DFT results

r2SCAN+rVV10 run on bare (001) surface of C54-TiSi2, surface Ti atom (bonded to 8 Si, and to Cl and Mo of the adsorbate; 0.1 Å above the adsorbate-free surface's top heavy atom) beside reacted MoOCl4 (split into Cl2Mo (on Si and Ti), O (on Si and Ti) and 2 × Cl (on Ti)), θ = 0.64 nm⁻² (remark: the thin slab distorts; the surface is metastable, as it has a lower form; other products may be lower) finished: shortest Ti–Si bond length = 2.61 Å, maximum Ti–Si bond length = 2.90 Å, surface–adsorbate Ti–Cl bond length = 2.46 Å, surface–adsorbate Ti–Mo bond length = 3.05 Å